DFT results

B-doped wurtzite AlN with B on 16.7% of cation sites, (0001) film, in-plane biaxial strain +3%, a single quasi-random Al₄₀B₈N₄₈ configuration, best (lowest) unconstrained path found for reversing P in 48 f.u. by HSE06 on r²SCAN+rVV10 geometries (remark: not checked against measurements) → ferroelectric switching barrier 68.0 meV per formula unit
heavily phosphorus-doped 4H-SiC (P6_3mc) with 0.781% carbon-site substitution (3.8×10²⁰ cm⁻³), charge-neutral periodic doping, quasicubic site bonded to 4 silicon atoms, cell fixed to the undoped r2SCAN lattice, dopant site symmetry 3m, no spin-orbit interaction by r2SCAN meta-GGA (remark: the same calculation in HSE06 missed its lab check; another form is close in energy, and other methods may prefer it) → EF − EV 2.764 eV
pristine copper (111) substrate, O atom (bonded to 3 Cu of the surface) of reacted HO2 (split into OH (on Cu) and O (on Cu)), adsorbed at an areal density of 1.14/nm² by r²SCAN on r²SCAN+rVV10 geometries (remark: other products may be lower) → initial-state Bader charge of O (no core hole) -0.98 e, O Bader charge (core-hole state, incl. hole charge) -0.73 e, number of electrons gained by the adsorbate on core-hole formation from Bader analysis, which overestimates the charge transfer 0.76
Zn at the Σ19 symmetric tilt grain boundary of bcc Mo with boundary plane (116) and tilt axis [1-10], X_Mo substitutional at the GB, distance to GB plane 0.9 Å, one X atom per 0.61 nm² by r2SCAN meta-GGA (remark: this method missed its lab check) → solute binding energy relative to a substitutional site in bulk Mo, negative if bound -0.87 eV
Y-doped tetragonal (P42/nmc) Hf₀.₅Zr₀.₅O₂ with Y on 6.25% of cation sites and compensating vacancies on 1.56% of O sites, coherent with the (001) plane of the polar phase at +2% biaxial strain, in its own most stable orientation, one SQS supercell (Hf₁₅Zr₁₅Y₂O₆₃) by r2SCAN meta-GGA (remark: not checked against measurements; the tetragonal cell is distorted, and is tetragonal only on average) → average ion-clamped dielectric constant ε∞ 4.56
gallium nitride (GaN) (P6₃mc), periodically ordered alloy containing 1 In_Ga per 2 Ga lattice sites, wurtzite phase, neutral P3m1 GaInN₂ cell with complete (0001) layers of In, sheared on the (10-10) plane in the [-12-10] direction, remaining stresses relaxed to zero by HSE06 on r²SCAN geometries (remark: not checked against measurements; earlier instabilities weren't tested) → estimated ideal shear strength (ISS) at the peak strain from r2SCAN 13.0 GPa
one Br atom on free-standing graphene with a single C vacancy, where it lands by r²SCAN+rVV10 → distance d from the membrane midplane 2.24 Å, Bader charge on Br -0.05 e, magnetic moment in the PAW sphere of Br 0.01 μB, distance from the guest Br to the nearest C atom in the sheet 1.91 Å, maximum displacement magnitude u_max among sheet atoms 1.03 Å, net magnetic moment 1 Bohr magnetons
an O vacancy in amorphous In-Ga-Zn oxide (In:Ga:Zn = 4:2:3), mean over O sites bonded to 4 In by r2SCAN meta-GGA (remark: a learned potential made the glass; not checked against measurements) → relative site energy versus the average O site (q = +2) 0.07 eV
I-exchanged Ge(111):H (one H per top Ge atom) with 0.8 H per nm² converted to I, A = 1.25 nm² per surface cell by r²SCAN+rVV10 (remark: from a provisional projection) → mean I-Ge ICOHP for added I bonded to 1 Ge -4.68 eV, mean ICOBI per I–Ge bond, added I with 1 Ge neighbours 0.89
surface-hydroxylated (0001) α-Al₂O₃ (areal density of bridging OH = 15.3 nm⁻²), F atom (in F4P; bonded to P; F-P 1.55 Å; one of 2 alike) of reacted PF5 (split into F4HOP (with OH from the slab, with no bond to the surface) and F (on Al)), adsorbed at an areal density of 0.73/nm² by PBEsol ΔSCF on r²SCAN+rVV10 geometries (remark: not checked against measurements; other products may be lower) → ΔBE(F 1s) relative to the site-averaged value for F bonded to P in gas-phase PF₅ -2.18 eV
diamond cubic Si, Se_Si center, charge-state-specific ground-state geometry by DD-r²SCAN → charge-state +1 relaxation volume, Fermi level pinned to the valence band edge 5.4 Å3, ΔV_rel (q = +1, EF = EC) 2.7 Å3, rate of change of the formation energy with equibiaxial tensile strain in (001), charge +1, Fermi level at the top of the valence band -42 meV/%, formation energy change per unit tensile strain under [110] uniaxial stress, q = +1, EF at the valence band maximum -20 meV/%
α-quartz SiO₂ (P3₂21), Al_Si center, spin-1/2 center with charge 0 and roughly C1 symmetry by r²SCAN on HSE06 geometries (remark: HSE06, which gave the structure, may spread the hole too far) → N↑ − N↓ summed over all Al atoms -0.01 electrons, N↑ − N↓ summed over all O atoms 1.03 electrons, N↑ − N↓ summed over all Si atoms -0.02 electrons
low-density amorphous InGaZnO₄ (4.75 g/cm³), Zn atom (neighbours O at 1.92 and 1.94 Å; H at 1.53 Å; nearest metal Zn at 2.87 Å; 1.53 Å from the defect) at an O vacancy holding one H (charge -1; as H on metal; the missing O was bonded to 2 In and 1 Zn; nearest metals In at 1.4 Å, In at 2.4 Å, Zn at 2.6 Å, Ga at 3.1 Å and In at 3.7 Å) by LAK ΔSCF on r²SCAN geometries (remark: not checked against measurements; a learned potential made the glass; metals trap two of the electrons, and in HSE06 such forms are almost never as stable as charge +1; without the cell's charged background, about 0.2 eV higher per unit of positive charge) → Zn 2p core-level binding energy shift relative to the Zn average in the defect-free film -0.80 eV
Gd_Hf + V_O complex at the (010)-plane 180° domain wall in Pca2₁ orthorhombic Hf₀.₅Zr₀.₅O₂, polar layers in register with no change of tetragonal pattern, alternating cation planes normal to c, complex with q = +1 at (0, 0, 0) and (0.25, -0.25, 0.25) referred to the non-polar parent cell, O site in 3-fold coordination, domain boundary area of 53 Å² per complex by PBEsol on r²SCAN+rVV10 geometries (remark: not checked against measurements; the wall slides freely from some places; the wall is held partway through a step, so it depends on the defects' spacing; uncorrected for its images' field, which can attract the wall) → binding energy of the defect to the domain wall, positive for attraction 0.510 eV
an isolated pair of neutral K and Mn atoms, lowest electronic state found, relative to the separate atoms by scalar-relativistic MP2 (remark: not checked against measurements) → interaction energy at a separation of 1.8 Å 5.494 eV, interaction energy at a separation of 2.4 Å 1.712 eV, interaction energy at a separation of 2.6 Å 1.009 eV, interaction energy at a separation of 2.8 Å 0.540 eV, interaction energy at a separation of 3 Å 0.247 eV, interaction energy at a separation of 3.25 Å 0.050 eV
amorphous Ga-Zn oxide (Ga:Zn = 1:5), O atom (neighbours Zn at 1.89 Å (which has 3 O), Zn at 1.99 Å (3 O), Zn at 1.99 Å (4 O), Zn at 2.05 Å (4 O); 2.97 Å from the defect) at an O vacancy (charge +1; the missing O was bonded to 5 Zn; nearest metals Zn at 2.2 Å, Zn at 2.2 Å, Zn at 2.3 Å, Zn at 2.4 Å and Zn at 2.7 Å) by r2SCAN meta-GGA (remark: a learned potential made the glass; it may ionize in a larger cell; this form is never the stable one in HSE06) → s contribution to the local spin moment in the PAW sphere 0.008 electrons, p contribution to the atom's net spin in its projector augmented-wave (PAW) sphere 0.045 electrons
gas-phase dissociative ionization e⁻ + HfCp2(OMe) → HfCp2 + OCH3⁺ (rearranged) + 2 e⁻ by B2GP-PLYP-D3(BJ)//ωB97X-D3(BJ) (remark: not checked against measurements; a ground state's spin is unsure) → thermochemical threshold at 0 K 12.32 eV
Ru(0001)-(2×2) with 0.25 ML of O in hcp sites, surface Ru atom (bonded to O and 9 Ru, and to C of the adsorbate; 1.1 Å below the adsorbate-free surface's top heavy atom) beside intact adsorbed COS, adsorbed at an areal density of 0.99/nm² by RPBE ΔSCF on r²SCAN+rVV10 geometries (remark: its lab check passed, but had no case like this; partly dissociated, with a bond stretched by over 18%; at best metastable, as a reacted form is lower) → Ru 3d5/2 XPS peak position on a Fermi-referenced binding-energy scale calibrated with one measured line 280.06 eV, Ru 3d5/2 relative binding energy (substrate line set to zero) 0.07 eV
clean Si(001)-2×1, reaction PH3(g) → PH2* + H* (dissociative adsorption; PH2 goes to the Si atom and H to the C atom) at the two atoms of one dimer (bare Si and bare C), 2.36 nm² cell by RPBE//r²SCAN+rVV10 (remark: not checked against measurements) → reaction energy from separated reactants to product -1.91 eV
fcc Cu(110) capped with a thin melt-quenched SiO₂ layer, overlayer of 39 atoms/nm², configurational average (n = 2), 108 Å² surface supercell by r2SCAN meta-GGA (remark: a learned potential made the layer) → d(Cu–O), mean over bonds between added atoms and substrate 2.02 Å
single Ru adatom on 1L-WSe₂ by transition-state theory on r²SCAN+rVV10 (remark: this method missed its lab check on barriers) → single-path hopping rate in the most favourable direction at 25 °C 0.0046 s⁻¹, single-path hopping rate in the most favourable direction at 100 °C 6.1 s⁻¹, single-path hopping rate in the most favourable direction at 250 °C 22000 s⁻¹, single-path hopping rate in the most favourable direction at 400 °C 2e+06 s⁻¹
unsupported 6-cation-layer (001) slab cleaved from ferroelectric o-HfO₂ (Pca21), polar axis c, 1×2 cell, with 2 × (OH⁻ added on the positive face and H⁺ added on the negative face), doped with 1 Y for Hf and 1 interstitial H per 52 Å² cell, dopants in the outermost cation layer at the polarization's negative face by one-shot HSE06 on r²SCAN+rVV10 orbitals and geometries (remark: not checked against measurements; sensitive to the arrangement of H; the k-mesh can miss a band edge) → IE (positive polar face) 7.63 eV, ionization potential (IP) of the negative polar face 6.38 eV, EA (positive polar face) 2.43 eV, E_vac − E_CBM at the negative polar face 1.18 eV, calculated band gap (counting any surface states) 5.20 eV
the reaction MoO(NH)Cl* → MoO(NH)* + Cl* on Mo/N-terminated β-Mo2N(001) by rev-vdW-DF2 (remark: this method puts whole depositions too far uphill) → surface reaction energy ΔE, each adsorbate in its own cell -0.45 eV
adsorption structure of OH on bare, non-hydroxylated m-ZrO₂(-111), molecularly adsorbed at 0.75 per nm² by r²SCAN+rVV10 (remark: not checked against measurements) → adsorbate binding energy Eb (more negative = stronger binding) -1.90 eV
AlMe3 adsorbed on hydroxylated monoclinic HfO2(-111), with 2.3 terminal OH, 2.3 bridging OH and 2.3 H2O per nm², molecularly adsorbed at 0.76 per nm² by r²SCAN+rVV10 (remark: not checked against measurements; a bond of the surface opens) → Ead with ½ E(Al2Me6) as the gas-phase reference -1.10 eV
C (Fd-3m), Ba_C center by HSE06 hybrid DFT → maximum stable charge state 2 e, lowest stable net charge -2 e
a-TiO₂ slab with 4.1 surface OH per nm², MoO2Cl2 adsorbed on a full inhibitor layer of ethanol (bound by EtOH + OH* → C2H5O* + H2O; 4.1 per nm²), cell footprint 1.46 nm², gas pressure set to 10 Pa by transition-state theory on rev-vdW-DF2//r²SCAN+rVV10 (remark: not checked against measurements; one patch of a glass that a learned potential made; with estimated vibrations) → base-10 logarithm of the equilibrium fractional coverage of the intact adsorbate at 400 °C, without reactions -7.4
SrIrO₃(001)/wz-AlN(0001)/SrIrO₃(001) heterostructure in short circuit with IrO₂ electrode termination at both interfaces, 8 cation planes thick, cubic perovskite SrIrO3 strained to fit the film, single domain, planes counted from the interface that the polarization points away from by r²SCAN+rVV10 (remark: not checked against measurements; an electrode reconstructed; an interface reacted) → PDOS of cation plane 7 at the Fermi level 0.00049 per eV per cation, PDOS of cation plane 8 at the Fermi level 0.0027 per eV per cation
HfI₃ + SiH₃I abstraction channel of the gas-phase HfI₄ + SiH₃ reaction by transition-state theory with Eckart tunneling on PW6B95-D3(BJ)//ωB97X-D3(BJ) (remark: not checked against measurements; a lower saddle may exist; strong spin-orbit coupling is left out) → log₁₀ of the second-order rate constant (cm³ molecule⁻¹ s⁻¹) in the infinite-pressure limit at 100 °C -17.9, log₁₀ of the second-order rate constant (cm³ molecule⁻¹ s⁻¹) in the infinite-pressure limit at 200 °C -17.1, log₁₀ of the second-order rate constant (cm³ molecule⁻¹ s⁻¹) in the infinite-pressure limit at 300 °C -16.5, log₁₀ of the second-order rate constant (cm³ molecule⁻¹ s⁻¹) in the infinite-pressure limit at 400 °C -16.1
gas-phase dissociative ionization e⁻ + TiCp(OH)3 → Ti(OH)3 + Cp⁺ + 2 e⁻ by ωB97M-V//ωB97X-D3(BJ) (remark: not checked against measurements) → thermochemical threshold at 0 K 11.10 eV
Ni-Al compound NiAl (Pm-3m), step along [011] on the Al-terminated (100) surface, unreconstructed, one layer high, from the vicinal (5 -1 1) surface with terraces 10.1 Å wide, second lowest-energy edge termination in PBEsol at midway chemical potentials, whose least coordinated atom is Al with 6 neighbours, stoichiometric by DFT (PBEsol) (remark: such dipoles came out smaller than the few measured ones) → dipole moment per step-edge period μ_step (positive for a work function decrease) 0.057 D
In-Ga-Zn oxide (amorphous, 2:1:1 metal atomic ratio), O atom (bonded to 3 In and 1 Zn; 3.52 Å from the defect) at an O vacancy (charge +2; the missing O was bonded to 1 In and 2 Ga; nearest metals In at 2.0 Å, Ga at 2.6 Å, Ga at 2.7 Å, Zn at 3.1 Å and Zn at 3.3 Å) by r2SCAN meta-GGA (remark: not checked against measurements; a learned potential made the glass; without the cell's charged background, about 0.2 eV higher per unit of positive charge; with the core hole its sign may differ) → initial-state oxygen 1s core-electron binding energy minus its mean value in the film without defects 0.31 eV, initial-state oxygen 1s core-electron binding energy minus that of the same atom without the defect -0.20 eV